Simulation summary

[DFT-PBE] BrClLi₂ (P4̄m2, #115): density = 2.31 g/cm³, cohesive energy = 3.22 eV/atom